| Crystal | Symmetry | Case | Functional | θ_D from elastic constants [K] |
|---|---|---|---|---|
| In2AlGaO6 | R3 | (1,1) superlattice | SevenNet-l3i5 (machine-learned potential) | 522.0 |